Simulation summary

bare NiAl(110) surface, surface Ni atom (bonded to H, 6 Al and 4 Ni, and to Si of the adsorbate; level with the adsorbate-free surface's top heavy atom; one of 2 alike) beside intact adsorbed Si2H6, adsorbed at a surface density of 1.08 × 10¹⁴ per cm² by r2SCAN ΔSCF on r2SCAN+rVV10 geometries (remark: its lab check passed, but had no case like this; partly dissociated, with a bond stretched by over 18%) → E_B(Ni 2p3/2) (E_F = 0, calibrated to one experimental line) 853.24 eV, Ni 2p3/2 chemical shift referenced to the substrate's own Ni 2p3/2 line 0.37 eV, Ni 2p3/2 initial-state shift vs. the substrate line 0.41 eV, final-state contribution to the Ni 2p3/2 core-level shift relative to the substrate peak -0.04 eV